DFT results

| formula | symmetry | method | incompressibility [GPa] |
|---|---|---|---|
| B₅N₂As₃ | Imm2 | PET-MAD-S 1.6 (machine-learned potential) | 194 |
| Co₄PtGe | P6̄m2 | MACE-MPA-0 (machine-learned potential) | 209 |